beta-Ga2O3, H interstitial adjacent to N replacing O, charge +1, spin 1/2, on the O site with 3 Ga at a mean 1.87 Å, about C1 symmetry, nucleus: H with 1 O at 1.05 Å, part of the defect, 3.29 Å from the atom with the most spin by r2SCAN on HSE06 geometries (remark: this charge is never the stable one) → A_iso(¹H) 0.03 MHz, ¹H anisotropic hyperfine constant b (A∥ = a + 2b) 1.91 MHz, spin density integrated over the atom's Voronoi cell 0.000 electrons
bare CoSi2(111), ending in a Si-Co-Si trilayer, Si atom (in SiH3; bonded to 3 H, and to Co and Si of the surface) of reacted SiH3Cl (split into SiH3 (on Co and Si) and Cl (on Co and Si)), coverage 0.91 per nm² by r2SCAN ΔSCF on r2SCAN+rVV10 geometries (remark: its lab check passed, but had no case like this; other products may be lower) → Si 2p3/2 core-level binding energy relative to EF (calibrated against one experimental peak) 99.93 eV, silicon 2p3/2 core-electron binding energy shift (ΔCEBE) from the same level in the substrate 0.54 eV, initial-state term of ΔEB(Si 2p3/2) relative to the substrate line 0.06 eV, core-hole screening contribution to the Si 2p3/2 BE shift relative to the substrate signal 0.48 eV
cubic Ge in Fd-3m, Te substituting for Ge at the (111) coherent twin boundary, q = 0 by r2SCAN (VASP) (remark: not checked against measurements; the reference site may not be converged; the charge may not stay on the guest; a lower structure may be missing) → E_seg at the site nearest the fault plane, negative for binding -0.121 eV, E_seg at the most stable site near the fault, negative for binding -0.271 eV, change in fault energy per 1% of sites, estimated for a dilute random solid solution -6.3 mJ/m²
non-crystalline SiO2 with 4.1 surface OH groups per square nanometer, reaction O-H* + Ru(chd)(CO)3 → O-Ru(CO)3(chd·H)* (Ru(chd)(CO)3 = tricarbonyl(1,3-cyclohexadiene)ruthenium) at a full inhibitor layer of trimethoxy(propyl)silane (bound by Si(nPr)(OMe)3 + H* → SiC5H13O2* + CH4O; 2.8 per nm²), less one molecule per cell,, lateral cell area 1.45 nm², under 10 Pa of gas by transition-state theory on HSE06-D3(BJ)//r2SCAN+rVV10 (remark: not checked against measurements; one patch of a glass that a learned potential made; the slab has a lower form; with estimated vibrations) → log10 of the rate constant from the adsorbed state in s⁻¹ at 250 °C -4.3
ZrO2(-111) (monoclinic, clean surface), ordered monolayer of the sulfonic acid C18H38O3S (R-SO3H → RSO3* + H*, R = octadecyl, H* on a surface anion), packing density 4.51 molecules/nm², 2 per supercell by optB88-vdW on rev-vdW-DF2 geometries (remark: not checked against measurements) → ΔE_rxn per molecule (vs uncoated surface + gas, negative if favourable) -4.39 eV
reaction WCl5* + Zn* → WCl4* + ZnCl* on the W(110) surface by RPBE//rev-vdW-DF2 (remark: this method puts whole depositions too far uphill) → reaction energy for separately adsorbed reactants and products -0.31 eV
gas-phase dissociation Mo(NtBu)H → MoH + NtBu by r2SCAN-D4//ωB97X-D3(BJ) (remark: not checked against measurements) → BDE(0 K) 3.94 eV
amorphous Al2O3, one Ne atom, at one cell's bottleneck, in a ring of 5 Al and 5 O atoms, centred 1.81 Å from the nearest atom of the undisturbed glass, closest contact Ne to O 2.13 Å, at the transition state by r2SCAN+rVV10 (remark: a learned potential made the glass; bonds of the glass change) → Bader topological charge of Ne -0.08 e, largest atomic displacement u_max (glass atoms only) 0.43 angstrom, glass strain energy 0.76 eV
H migration toward the Si-terminated (011) face of PtSi from below, axes b < a < c, 1.3 H atoms/nm², from its most stable site up to 2.37 Å deep to that on the surface, no tunneling by rev-vdW-DF2 + harmonic transition-state theory (remark: not checked against measurements; a host atom moved far off its site) → decadic logarithm of the 200 °C rate coefficient in s⁻¹ 9.0, decadic logarithm of the 300 °C rate coefficient in s⁻¹ 9.8, decadic logarithm of the 400 °C rate coefficient in s⁻¹ 10.3
free-standing HfO2 slab (parent phase: tetragonal P42/nmc, orientation: (101), cation layers: 5), Miller indices referred to a 3.6 × 3.6 × 5.2 Å cell, under +1.5% biaxial strain, clean surfaces by one-shot HSE06 on r2SCAN+rVV10 orbitals and geometries (remark: not checked against measurements) → energy of the corresponding bulk at the same strain with respect to unstrained monoclinic (P21/c) bulk 163.3 meV per cation
rutile TiO2 with 2 Ti replaced by Er and 1 oxygen vacancy in a supercell of 16 formula units, lowest in energy of the configurations sampled, zero-stress P1 structure, undistorted rutile axes a ≤ b, monodomain at 0 K with strain held fixed by LDA (remark: the same calculation in r2SCAN+rVV10 missed its lab check; the rutile cell can't hold a distortion that may lower it; the cell is polar, so this may be a frozen ferroelectric's response; undoped rutile TiO2 comes out much too soft) → smallest eigenvalue of the static dielectric tensor 36.0, intermediate principal value of the static permittivity tensor 72.7, static dielectric constant εs (largest principal component) 190
PSG with a 1:8 P:Si atomic ratio (modeled as Si32P4O74), one CO molecule by transition-state theory on PBE0-D3(BJ) on r2SCAN+rVV10 geometries (remark: not checked against measurements; the glass is a bond-switching model; uncertain by an order of magnitude or more; a real film may be far more permeable; in some cells what the saddle joins is unconfirmed, or the top is approximate, as no saddle converged) → lg P at 25 °C (permeability P in mol/(m·s·Pa), dilute permeant, median over 5 cells) -29.8, lg P at 200 °C (permeability P in mol/(m·s·Pa), dilute permeant, median over 5 cells) -24.6, lg P at 400 °C (permeability P in mol/(m·s·Pa), dilute permeant, median over 5 cells) -21.9, lg P at 900 °C (permeability P in mol/(m·s·Pa), dilute permeant, median over 5 cells) -19.0